Computed values

Task: estimate the DFT-PBE result for AgBi2F12 in P-1.
Answer: highest magnetic moment on any atom 0.50 μ_B, Js 0.00 T and energy advantage of parallel spin alignment over the best alternative arrangement -11 meV per magnetic atom